Calculations on a surface O atom (bonded to 2 Si, and to Hf of the adsorbate; 0.5 Å below the adsorbate-free surface's top heavy atom) beside intact adsorbed Hf(NEtMe)4 on amorphous SiO2 with a surface fluorine density of 4.1 nm⁻² (adsorption density 0.69 nm⁻²) with PBEsol ΔSCF on r2SCAN+rVV10 geometries (remark: its lab check passed, but had no case like this; one small patch, and a learned potential made the glass; the surface is metastable, as it has a lower form) yield an O 1s BE (vs. E_vac of the adsorbate-free surface, one-point calibration to experiment) of 538.07 eV and an O 1s binding energy shift relative to the substrate peak of -0.70 eV.